Calculated properties

Task: estimate the r2SCAN+rVV10 result for the reaction S-S + H2O → S-OH + H-S of one molecule with one S-S bond in a-GeS2 (at one 2.06 Å bond picked as typical, with the attacked S bonded to 1 S and 1 Ge, and the leaving S to 1 S and 1 Ge at an angle of 102° to the bond, in the product) (remark: a learned potential made the glass).
Answer: Bader charge of the attacked S 0.25 e, Bader charge of the leaving S -0.31 e, Bader charge of the molecule's O -1.17 e and Bader charge of the transferred H 0.00 e